We ran r2SCAN with spin–orbit coupling on KAlTi2O6 (space group #15) and found that its valence-band spin splitting is 0.00 meV, its VB spin-splitting coefficient α is 0.00 eV Å, its spin-orbit-induced spin splitting in the conduction band is 0.00 meV and its spin-splitting parameter α of the conduction band is 0.00 eV Å.

When Mg4Ga5Sn (space group #123) is calculated with r²SCAN, the interband part of Im ε(ω) at a photon energy of 0.5 eV is 172, the interband part of Im ε(ω) at a photon energy of 0.75 eV is 81, the interband part of Im ε(ω) at a photon energy of 1 eV is 45, the interband part of Im ε(ω) at a photon energy of 1.25 eV is 34, the interband part of Im ε(ω) at a photon energy of 1.5 eV is 34 and the interband part of Im ε(ω) at a photon energy of 2 eV is 23.

When La3CuAl3Sn2 (space group #189) is calculated with r²SCAN, the CIELAB lightness L* is 80, the CIELAB a* is -1, the yellowness (b*) is 3 and the chroma (C*_ab) is 3.

When Hf2Te3Se (space group #164) is calculated with r2SCAN+rVV10, the occupied Se 4p band centre relative to E_F is -3.36 eV.

We ran r2SCAN+rVV10 on CaCe2I6 (space group C2/m) and found that its principal component of the electric field gradient at the calcium site is -0.36 ×10²¹ V/m², its Ca quadrupolar asymmetry parameter η_Q is 0.78, its absolute value of eQV_zz/h at the calcium nucleus is 0.351 MHz and its highest Ca NQR frequency is 0.070 MHz.

We ran r²SCAN on Mg2Pt2Al (space group #71) and found that its N(E_F) is 0.29 per eV per atom.

We ran r²SCAN on V2FeB2 (space group Immm) and found that its shear modulus of elasticity is 193 GPa, its Young's modulus is 464 GPa, its Poisson's ratio σ is 0.20, its volumetric mass density is 6.33 g/cm3, its K is 260 GPa and its A^U is 0.28.

When Sc4BiAs2 (space group #63) is calculated with r²SCAN, the Sc 3d PDOS per atom integrated over occupied states is 1.8, the occupied Sc 3d band centre relative to E_F is -2.15 eV, the Bi 6s PDOS per atom integrated over occupied states is 1.7, the occupied Bi 6s band centre relative to E_F is -11.30 eV, the Bi 6p PDOS per atom integrated over occupied states is 4.0 and the occupied Bi 6p band centre relative to E_F is -2.86 eV.

When SiP2S6 (space group R3) is calculated with r2SCAN+rVV10 shifted to the HSE06 gap, the refractive index perpendicular to the c axis at 589 nm is 2.95 and the refractive index for 589 nm light polarised parallel to the c-axis is 2.40.

When Cs2NaSnSb2 (space group Ibam) is calculated with r2SCAN+rVV10, the NN Sn–Sb separation is 3.00 Å, the NN Na–Sb separation is 3.19 Å and the NN Cs–Na separation is 3.90 Å.

We ran r2SCAN+rVV10 on RbKZn2As2 (space group #164) and found that its m_e* in the ab plane is 0.074 m0 and its electron mass parallel to the c-axis is 0.32 m0.

When Nb2Co3Si Laves phase is calculated with r²SCAN, the principal component of the electric field gradient at the niobium site is 0.31 ×10²¹ V/m², the Nb quadrupolar asymmetry parameter η_Q is 0.14, the absolute value of eQV_zz/h at the niobium nucleus is 2.42 MHz, the highest Nb NQR frequency is 0.402 MHz, the principal component of the electric field gradient at the cobalt site is 1.57 ×10²¹ V/m² and the Co quadrupolar asymmetry parameter η_Q is 0.82.

We ran r²SCAN on YCu11Al (space group #12) and found that its interband part of Im ε(ω) at a photon energy of 3 eV is 10 and its interband part of Im ε(ω) at a photon energy of 5 eV is 4.9.

We ran r2SCAN+U on pyrochlore Tm2Mn2O7 and found that its average volume per atom is 10.7 Å3/atom.

We ran r²SCAN on Pd5PtCu6 (space group #65) and found that its stiffness matrix element C11 is 286 GPa, its stiffness matrix element C12 is 84.5 GPa, its stiffness matrix element C13 is 168 GPa, its stiffness matrix element C22 is 286 GPa, its stiffness matrix element C23 is 168 GPa and its stiffness matrix element C33 is 204 GPa.

We ran r2SCAN+rVV10 on C14H8Br2N2O2Re (space group #2) and found that its net spin moment is 0.00 Bohr magnetons per atom.

We ran r²SCAN on TiIrPdCu (space group #216) and found that its Bader volume averaged over Ti sites is 8.8 Å^3, its Bader volume averaged over Ir sites is 19.8 Å^3, its Bader volume averaged over Pd sites is 16.3 Å^3 and its Bader volume averaged over Cu sites is 11.0 Å^3.

When C28H30O2S2 (space group P-1) is calculated with r2SCAN+rVV10, the splitting of the top two valence bands is 1.04 eV.

When Ba7Rh2Ag2 (space group #2) is calculated with r²SCAN, the resistivity × MFP, worst axis is 71.8 ×10⁻¹⁶ Ω m².

We ran r²SCAN on Co2RhAl8 (space group #71) and found that its real part of the relative permittivity at 633 nm is 8.0 and its ε″(633 nm) is 17.

When SrSn (space group #62) is calculated with r²SCAN, the NN Sn–Sn separation is 2.93 Å and the NN Sr–Sn separation is 3.44 Å.

We ran r2SCAN+rVV10 on ZrTe2 (space group #12) and found that its resistivity × MFP, worst axis is 139 ×10⁻¹⁶ Ω m².

When MnTiWO6 (space group #163) is calculated with r2SCAN+U, the O 2p PDOS per atom integrated over occupied states is 4.9 and the oxygen 2p band centre (filled states only, valence band top at zero) is -3.42 eV.

When Pd6Ge2S (space group P-62m) is calculated with r²SCAN, the abs. cross section per particle volume (small sphere in water, 400–700 nm) is 18 μm²/μm³ and the abs. cross section per particle volume (small sphere in water, 700–1350 nm) is 5.6 μm²/μm³.

When Gd4Al4O11 (space group P1) is calculated with r²SCAN, the stiffness matrix element C45 is 11.5 GPa, the stiffness matrix element C46 is -0.6 GPa and the stiffness matrix element C56 is 2.0 GPa.

When LaPt2Sn (space group P63/mmc) is calculated with r²SCAN, the spectral position of the reflectivity minimum is 560 nm and the reflectivity at the dip wavelength is 32 %.

We ran r²SCAN on CrNi4Cu (space group P4/mmm) and found that its NN Ni–Ni separation is 2.45 Å, its NN Cr–Cr separation is 2.49 Å and its NN Cu–Cu separation is 2.49 Å.

We ran r2SCAN shifted to the HSE06 gap on Sr(HF2)2 (space group #70) and found that its static refractive index n(0) is 1.38, its high-frequency dielectric constant is 1.91, its n at 589 nm is 1.39, its static electronic birefringence is 0.048, its double refraction for 589 nm light is 0.049 and its Abbe number (ν_d) is 120.

We ran r²SCAN on Hf4Ga3 (space group P6/mmm) and found that its D(E_F) with spin-orbit interaction is 0.28 per eV per atom.

When SrB2Se4 (space group Cc) is calculated with r²SCAN, the splitting of the top two valence bands is 0.19 eV.

We ran r²SCAN on Ag2S (space group #19) and found that its Ag 4d PDOS per atom integrated over occupied states is 9.8, its occupied Ag 4d band centre relative to E_F is -3.94 eV, its S 3p PDOS per atom integrated over occupied states is 4.9 and its occupied S 3p band centre relative to E_F is -3.27 eV.

We ran r2SCAN+rVV10 on the 119Sn Mössbauer spectrum of BaSrSn2Sb (space group Imm2) and found that its ⟨δ⟩ relative to CaSnO3 or SnO2 is 2.15 mm/s.